Calculated properties

SevenNet-l3i5 (machine-learned potential) run on InPd₂Li (#225) finished: heat of formation = -0.60 eV per atom
MACE-MPA-0 (machine-learned potential) run on MnCr6Al5 (Cmmm) finished: lowest optical phonon frequency at Γ (imaginary shown as negative) = 45.18 cm^-1